DFT results

1. clean In₀.₅Ga₀.₅As(110), surface In atom (bonded to 2 As, and to 2 O of the adsorbate; 0.7 Å below the adsorbate-free surface's top heavy atom) beside intact adsorbed RuO4, adsorption density 0.69 nm⁻²: r2SCAN on r2SCAN+rVV10 geometries (remark: the alloy is an ordered stand-in; a bond of the surface opens) ground-state Bader charge of In 1.10 e, final-state partial charge on In from Bader analysis, including the charge of the core hole 1.29 e
2. pristine bixbyite-type In₂O₃(111), surface In atom (bonded to 5 O, and to N of the adsorbate; 0.9 Å below the adsorbate-free surface's top heavy atom) beside intact adsorbed aniline, adsorption density 0.56 nm⁻²: r2SCAN on r2SCAN+rVV10 geometries ground-state Bader charge of In 1.89 e, final-state partial charge on In from Bader analysis, including the charge of the core hole 2.32 e